First-principles data

ordered Ge₀.₆₂₅Si₀.₃₇₅ (No. 156) / Tersoff (force field) (remark: without LO-TO splitting) / highest phonon wavenumber at q = 0 (without LO–TO splitting) 501 1/cm
CuGaSeTe (No. 24), biaxial ε_∥ = +2%, (001) plane / DFT-LDA / strain energy E_s 4.750 meV/atom / avg. in-plane stress (+ = tension) 1.597 GPa